Computed values

polar orthorhombic (Pca21) HfO2 with Nd on 18.8% of the cation sites and compensating vacancies on 4.69% of the O sites, stress-free, one quasi-random Hf26Nd6O61 cell, single domain, axis 1 the long one and 3 along the polarization as counted from fluorite | DFT-r2SCAN (remark: not checked against measurements; the polar phase is strongly distorted) | elastic modulus C44 75 GPa | elastic modulus C55 67 GPa | elastic modulus C66 88 GPa
Ge-doped polar orthorhombic ZrO2 (Pca2₁) with Ge on 6.25% of cation sites, ε_biax = -1%, (111) film, one Zr30Ge2O64 SQS, monodomain, axes: 1 long, 3 along P (P = 0 in fluorite) | DFT-PBEsol (remark: not checked against measurements) | elastic modulus C44 76 GPa | elastic modulus C55 66 GPa | elastic modulus C66 105 GPa